First-principles data

DD-r2SCAN gives H in an interstitial position adjacent to a substitutional Sn impurity at the Hf site (H_{i}–Sn_{Hf}) in monoclinic hafnium dioxide (total magnetic moment 0 μB for q = +1 and 1 μB for q = 0) (remark: one charge is never the lowest (negative U); such values missed their lab check) a vertical emission energy if radiative (electron capture at charge +1) of 0.36 eV and a vertical photoionization energy (electron release from charge 0) of 3.02 eV.